- Zn adatom on a free-standing 1H-WS2 monolayer with two neighbouring V_S2 column vacancies, top and bottom S missing in each, where it lands: r2SCAN+rVV10 nearest-neighbour Zn–S distance 2.54 Å